Computed values

L10 VIr (P4/mmm), Ru substituting for V, 1 in 16 | DFT (PBEsol) | DOS near E_F (about ±0.4 eV) 1.007 states/eV per atom
Nb₄Ag₃AuIn₄ (No. 44) | r2SCAN meta-GGA | DOS near E_F (about ±0.4 eV) 0.838 states/eV per atom | mixing enthalpy with respect to P63/mmc NbAuIn and P63/mmc NbAgIn 0.458 meV atom⁻¹
Cr2NbMoN4 (P3m1), neutral Cr vacancy (site 2 of 2), 32-atom cell | r2SCAN meta-GGA (remark: doubtful: the cells may be in different spin or electronic states, so their differences needn't come from the stated change) | DOS near E_F (about ±0.4 eV) 0.308 states/eV per atom | total spin moment per cell 6.245 Bohr magnetons
Ni2AlP (P21/c) | vdW-DF3-opt1 | DOS near E_F (about ±0.4 eV) 0.315 states/eV per atom
Sr₈Pd₅Au (No. 82), Ag substitutional on Pd (site 1 of 2), 20% Ag doping | TASK | DOS near E_F (about ±0.4 eV) 0.462 states/eV per atom
ZrTa₃C₄ (No. 47) | HSE06 hybrid DFT | DOS near E_F (about ±0.4 eV) 0.278 states/eV per atom
Ni₃Sn₄ (No. 166), neutral Ni vacancy (next to 2 Ni and 6 Sn), simulation box of 28 atoms | r²SCAN+SOC | DOS near E_F (about ±0.4 eV) 0.391 states/eV per atom
Sr₃CaAl₈ (No. 8), La substitutional on Sr (next to 12 Al, 1 Ca and 3 Sr), 1-in-9 replacement | DFT (PBEsol) | DOS near E_F (about ±0.4 eV) 0.511 states/eV per atom
NbMo₅ (No. 12), Ta substitutional on Nb, 1-in-6 replacement | r2SCAN meta-GGA | DOS near E_F (about ±0.4 eV) 0.540 states/eV per atom
NbVMo6 (P4/mmm), Re substituting for Mo (site 2 of 3), 1 in 24 | DFT (PBEsol) | DOS near E_F (about ±0.4 eV) 0.533 states/eV per atom
Ta₄N₃ (No. 69) | r2SCAN meta-GGA | DOS near E_F (about ±0.4 eV) 0.303 states/eV per atom
YSc₂Pd₄Zn (No. 166), Li substitutional on Zn, 1-in-4 replacement | r2SCAN meta-GGA | DOS near E_F (about ±0.4 eV) 0.577 states/eV per atom
Nb2MoWO10 (P-4m2) | WC | DOS near E_F (about ±0.4 eV) 0.288 states/eV per atom | mixing enthalpy with respect to P4/nmm NbMoO₅ and P4/nmm NbWO₅ -2.440 meV atom⁻¹
SrAg₅ (No. 216), Y substitutional on Sr, 1-in-4 replacement | r2SCAN meta-GGA | DOS near E_F (about ±0.4 eV) 0.427 states/eV per atom
Mg₆In₂Ga (No. 189) | HSE06 hybrid DFT (remark: doubtful) | DOS near E_F (about ±0.4 eV) 0.263 states/eV per atom
Pt3TeSSe4 (P3m1), Fe substituting for Te, 1 in 4 | DFT-LDA | DOS near E_F (about ±0.4 eV) 0.374 states/eV per atom | spin polarization near E_F -16.74 % | total spin moment per cell 3.041 Bohr magnetons | largest atomic spin magnetic moment 2.954 Bohr magnetons